Simulation summary

With RPBE on r2SCAN+rVV10 geometries, we obtain for a short-circuited Rh(110)/HfO2(001)/Rh(110) capacitor with a monoclinic (P21/c) film (8-cation-layer film on the polar-phase lattice, 2-fold axis a parallel to the polar phase's long axis, fcc Rh coherently strained to the film, sharp interfaces, monodomain) (remark: not checked against measurements) an energy measured from that of the same MIM capacitor with a polar film of -104 meV per formula unit and an areal interface-plus-field energy relative to the polar capacitor of -0.27 J/m2.